DFT results

According to HSE06 on r²SCAN geometries, an H atom (neighbours In at 1.73 Å (which has 4 O); nearest O at 2.42 and 2.49 Å) at interstitial H (charge -1; as H on metal; nearest metals In at 1.7 Å, Ga at 2.4 Å, In at 2.6 Å, In at 3.1 Å and In at 3.2 Å) in InGaZnO4 in the amorphous phase (remark: such values missed their lab check, which had only other elements; a learned potential made the glass; usually not the lowest form at this charge) has a ²H QCC (C_Q) of 0.065 MHz and an electric field gradient asymmetry parameter of 0.10.